DFT results

clean TiN(100), reaction Et2S → C4H9S* + H* (by C-H scission, on the surface's metal atoms; Et2S = diethyl sulfide), 1.16 nm² surface unit cell; r2SCAN+rVV10 (remark: this method missed its lab check on barriers); ΔE‡ (from the adsorbed state) 1.64 eV; ETS − E(separated reactants) 0.57 eV